First-principles data

DFT (r2SCAN) predicts that P on Ga's site in zinc-blende GaP (F-43m) (charge +2, Td symmetry, atom: the defect's P, with 4 P as neighbours) (remark: further local modes may be missing) has an Einstein frequency along the stiffest axis (all other atoms fixed) of 343 cm⁻¹, an Einstein wavenumber along the intermediate principal axis (all other atoms fixed) of 343 cm⁻¹ and a ν̃_E (softest axis, all other atoms fixed) of 343 cm⁻¹.
DFT (r2SCAN) predicts that the C-O pair (C$_{\mathrm{Al}}$–O$_{\mathrm{i}}$) in sapphire (aluminium oxide) (charge -1, C1 symmetry, atom: the defect's C, with 3 O as neighbours) has an Einstein frequency along the stiffest axis (all other atoms fixed) of 1612 cm⁻¹, an Einstein wavenumber along the intermediate principal axis (all other atoms fixed) of 998 cm⁻¹ and a ν̃_E (softest axis, all other atoms fixed) of 669 cm⁻¹.
DFT (r2SCAN) predicts that the C-Mg pair (C$_{\mathrm{Si}}$–Mg$_{\mathrm{Si}}$) in β-trisilicon tetranitride (charge 0, C1 symmetry, atom: the defect's C, with 3 N as neighbours) (remark: further local modes may be missing) has an Einstein frequency along the stiffest axis (all other atoms fixed) of 1205 cm⁻¹, an Einstein wavenumber along the intermediate principal axis (all other atoms fixed) of 1018 cm⁻¹ and a ν̃_E (softest axis, all other atoms fixed) of 668 cm⁻¹.
RPBE at r2SCAN's lattice gives the Au-Si pair (Au$_{\mathrm{Si}}$–Si$_{\mathrm{i}}$) in c-elemental silicon (charge -1, C3v symmetry, atom: the defect's Si, with 1 Au and 9 Si as neighbours) a highest single-atom vibrational wavenumber in a 64-site cell with one k-point and all other atoms frozen of 364 cm⁻¹.
HSE06 at r2SCAN's lattice predicts that a native O interstitial in monoclinic hafnium dioxide (P2$_1$/c, #14) (charge +2, C1 symmetry, atom: the defect's O, with 2 O and 2 Hf as neighbours) has an Einstein frequency along the stiffest axis (all other atoms fixed) of 717 cm⁻¹.
DFT (r2SCAN) gives a vacancy of Ga next to interstitial H in β-Ga2O3 (C2/m) (charge -2, at a 4-fold site of Ga, 4-fold site of Ga and a 4-fold site of Ga, C1 symmetry, atom: the defect's H, with 1 O as neighbours) an Einstein frequency along the stiffest axis (all other atoms fixed) of 3514 cm⁻¹, an Einstein wavenumber along the intermediate principal axis (all other atoms fixed) of 844 cm⁻¹ and a ν̃_E (softest axis, all other atoms fixed) of 650 cm⁻¹.
DFT (r2SCAN) predicts that C in an interstitial position in α-quartz silicon(IV) oxide (charge 0, C1 symmetry, atom: the defect's C, with 1 O and 2 Si as neighbours) has an Einstein frequency along the stiffest axis (all other atoms fixed) of 1264 cm⁻¹, an Einstein wavenumber along the intermediate principal axis (all other atoms fixed) of 934 cm⁻¹ and a ν̃_E (softest axis, all other atoms fixed) of 512 cm⁻¹.
DFT (r2SCAN) predicts that the N-H pair (N$_{\mathrm{O}}$–H$_{\mathrm{i}}$) in monoclinic zirconium oxide (charge 0, at a 3-fold site of O, C1 symmetry, atom: the defect's H, with 1 N and 2 Zr as neighbours) has an Einstein frequency along the stiffest axis (all other atoms fixed) of 3279 cm⁻¹, an Einstein wavenumber along the intermediate principal axis (all other atoms fixed) of 844 cm⁻¹ and a ν̃_E (softest axis, all other atoms fixed) of 640 cm⁻¹.
DFT (r2SCAN) gives the Sc-C pair (Sc$_{\mathrm{Si}}$–C$_{\mathrm{i}}$) in 4H-carborundum (4H polytype, charge -1, Cs symmetry, atom: the defect's C, with 1 C, 1 Si and 1 Sc as neighbours) an Einstein frequency along the stiffest axis (all other atoms fixed) of 1232 cm⁻¹, an Einstein wavenumber along the intermediate principal axis (all other atoms fixed) of 666 cm⁻¹ and a ν̃_E (softest axis, all other atoms fixed) of 448 cm⁻¹.
DFT (r2SCAN) predicts that Al on Ga's site next to interstitial O in InGaZnO4 (P2/m) (Ga and Zn ordered in rows, charge 0, Cs symmetry, atom: the defect's O, with 1 O, 1 Al and 1 In as neighbours) has an Einstein frequency along the stiffest axis (all other atoms fixed) of 722 cm⁻¹, an Einstein wavenumber along the intermediate principal axis (all other atoms fixed) of 604 cm⁻¹ and a ν̃_E (softest axis, all other atoms fixed) of 227 cm⁻¹.
DFT (r2SCAN) gives the H-H pair (H$_{\mathrm{i}}$–H$_{\mathrm{i}}$) in carbon (C) (Fd-3m, #227) (charge 0, C3v symmetry, atom: the defect's H with the shorter distance to its nearest C, with 1 C as neighbours) an Einstein frequency along the stiffest axis (all other atoms fixed) of 3594 cm⁻¹, an Einstein wavenumber along the intermediate principal axis (all other atoms fixed) of 1813 cm⁻¹ and a ν̃_E (softest axis, all other atoms fixed) of 1810 cm⁻¹.
DFT (r2SCAN) predicts that interstitial H next to interstitial N in wurtzite GaN (P63mc) (charge 0, C1 symmetry, atom: the defect's H, with 1 N as neighbours) has an Einstein frequency along the stiffest axis (all other atoms fixed) of 3166 cm⁻¹, an Einstein wavenumber along the intermediate principal axis (all other atoms fixed) of 1405 cm⁻¹ and a ν̃_E (softest axis, all other atoms fixed) of 1100 cm⁻¹.